| formula | space group | case | theory | remark | top zone-centre optical mode [1/cm] |
|---|---|---|---|---|---|
| Ca6 Se8 Zr1 | No. 225 | -0.75% biaxial strain in the (001) plane | HSE | without LO-TO splitting | 266 |